1. AgCu₄Al₂ (I4/mmm), (1 0 0)-oriented surface, 7.5 Å thin film: DFT (r2SCAN) density of states within about 0.2 eV of the Fermi level 0.285 states/eV per atom
2. Sc2ZrAl6 (P6/mmm): DFT (r2SCAN) density of states within about 0.2 eV of the Fermi level 0.309 states/eV per atom
3. Mg₂Si (P4/nmm), (1 0 0)-oriented surface, 8.3 Å thin film: r2SCAN+rVV10 density of states within about 0.2 eV of the Fermi level 0.156 states/eV per atom
4. Ba₃Sr₂Pt, (100) film, around 9 Å in thickness, indices relative to the ordered structure's axes, outermost Ba exchanged for Rb: DFT (r2SCAN) density of states within about 0.2 eV of the Fermi level 0.904 states/eV per atom
5. HfPdAu₂ (Pmmn), (0 0 1)-oriented surface, 10.0 Å thin film: DFT-LDA density of states within about 0.2 eV of the Fermi level 0.548 states/eV per atom
6. ordered Ta₀.₅Nb₀.₅Au (Cmm2), (0 1 0)-oriented surface, 4.2 Å thin film: MS-B86bl density of states within about 0.2 eV of the Fermi level 0.685 states/eV per atom
7. ScPt5Zn4 (P4/mmm): DFT (PBEsol) density of states within about 0.2 eV of the Fermi level 0.321 states/eV per atom
8. Ta₂WCu, (110) film, thickness ~9 Å, Ag replacing the outermost Cu atoms: hybrid DFT (HSE06) density of states within about 0.2 eV of the Fermi level 0.608 states/eV per atom
9. MgRh5Zn4 (P4/mmm), (110) surface, 4.2 Å film: DFT (r2SCAN) density of states within about 0.2 eV of the Fermi level 1.248 states/eV per atom
10. Ba₅AgZn₄ (P4/mmm), (1 1 0)-oriented surface, 5.7 Å thin film: HISS density of states within about 0.2 eV of the Fermi level 0.876 states/eV per atom
11. Ni₅SnSe₂ (I4/mmm): r2SCAN+rVV10 density of states within about 0.2 eV of the Fermi level 0.584 states/eV per atom
12. Mg₃Y₄Ru₂ (P2/m): DFT (r2SCAN) density of states within about 0.2 eV of the Fermi level 0.713 states/eV per atom
13. MgZrSb (I4/mmm), (0 0 1)-oriented surface, 14.7 Å thin film: DFT (r2SCAN) density of states within about 0.2 eV of the Fermi level 0.503 states/eV per atom
14. Zr₂O (Pnnm), (0 0 1)-oriented surface, 9.6 Å thin film: r2SCAN+D3(BJ)-ATM density of states within about 0.2 eV of the Fermi level 0.730 states/eV per atom
15. Fe₂Ge, (110) film, thickness ~11 Å, Mn replacing the outermost Fe atoms: DFT (PBEsol) density of states within about 0.2 eV of the Fermi level 0.920 states/eV per atom, spin polarisation near the Fermi level -0.59 %, largest spin moment on one atom 2.227 μB
16. Ca₅PdAu₄, (110) film, thickness ~8 Å, Li replacing the outermost Au atoms: optPBE-vdW density of states within about 0.2 eV of the Fermi level 0.821 states/eV per atom